Calculated properties

[r²SCAN] (110)-oriented B2 ScZn surface (Pm3̄m), 7.0 Å film: surface energy σ = 1.4 J m-2
[HSE] VPt₇ (I4/mmm): calculated band gap Eg = 0.0 eV
[r²SCAN+SOC] YPdSn (P31m), neutral Sn on the Pd site (Sn(Pd)) (next to 3 Sn and 6 Y), 27-atom cell, from the pure elements: ΔEf = 1.7 eV
[GGA-PBEsol] TaW₂Mo₂ (R3̄m), vanadium substituting for W, 1 in 14: ΔE_sub = -0.2 eV
[rev-vdW-DF2] palladium diselenide (Pa3̄), Co substituting for Pd (Co(Pd)), 12.5% Co: density of states N(E) averaged over approximately EF ± 0.4 eV = 0.598 states/eV per atom
[GGA-PBEsol] Nb2WVS8 (Pmm2), neutral Nb vacancy (site 2 of 2), 24-atom cell: highest spin magnetic moment among all atomic sites = 0.000 μ_B
[GGA-PBEsol] NiZnGeO₄ (Cmcm) (remark: not the ground state): bulk modulus K = 158 GPa
[r²SCAN+D3(BJ)] Hf₃SnS₄Se₂Te₂ (Cm): mean Hf–neighbor distance (6 nearest neighbors) = 2.668 angstrom, mean Sn–neighbor distance (6 nearest neighbors) = 2.703 angstrom
[DFT-LDA] InGa₅Sb₆ (P1), Pb substituting for In (Pb(In)), 1 in 4: calculated HOMO-LUMO energy gap ΔEHL = 0.000 eV
[r²SCAN] BaSrYTaO₆ (I4̄): cell volume per atom = 15 Å^3/atom
[r²SCAN] Zr₃Mn₂Au (P4/mmm) (remark: without LO-TO splitting): highest phonon wavenumber at q = 0 (without LO–TO splitting) = 253 cm^-1
[HSE] sanguite (potassium copper trichloride) (remark: not the ground state): net magnetization = 0.2 μB per atom
[HSE] Au₂Cu₃InSn₆ (R3̄), neutral Cu-site vacancy (V(Cu)) (next to 1 Au, 1 In and 6 Sn), 24-atom cell, from the pure elements (remark: doubtful: it includes the strain energy of another functional's geometry): ΔEf = 0.2 eV
[r²SCAN] dipotassium ditelluride (P6₃/mmc), Sb substituting for Te (Sb(Te)), 1 in 16: net spin magnetization integrated over the cell = 1 μ_B, highest spin magnetic moment among all atomic sites = 0.340 μ_B
[TASK] (110)-oriented ordered Ge₀.₂₅Si₀.₇₅ surface (I4̄2d), 11.6 Å film, hydrogen-capped: EA = 3.2 eV
[r²SCAN] Nb11W (Immm), neutral Nb vacancy (site 5 of 5), 36-atom cell: maximum host-atom displacement Δr_max = 0.192 angstrom
[HSE] (112̄0)-oriented LiVSe₂ surface (R3m), 6.7 Å film: surface energy σ = 0.6 J m-2
[r²SCAN] CrAl (P4/nmm): length of lattice vector a = 2.974 angstrom, lattice constant c = 5.818 angstrom, density = 5.098 g/cm³, average nearest-neighbor distance = 2.492 angstrom, minimum atomic pair distance r_min = 2.424 angstrom
[GGA-PBEsol] MgLaZnIn (F-43m), (110) surface, 7.7 Å film: work function φ = 3.7 eV
[optB88-vdW] epsilon-gallium selenide, Na substituting for Ga (Na(Ga)) (site 1 of 2), 1 in 16 (remark: doubtful: it includes the strain energy of another functional's geometry): ΔE_sub = 0.6 eV
[r²SCAN] Ga₂Te₂Se (Cc): E_form = -0.5 eV atom⁻¹
[BEEF-vdW] Sr2AsI, (11-20) film, about 9 Å thick (on the ordered crystal's own axes): EA = 2.8 eV
[r²SCAN] (311)-oriented L12 ScRh₃ surface, 7.0 Å film: surface energy σ = 2.3 J m-2
[GGA-PBEsol] LaAl₂C₂ (P3̄m1), neutral C-site vacancy (V(C)), 30-atom cell: density of states N(E) averaged over approximately EF ± 0.4 eV = 0.266 states/eV per atom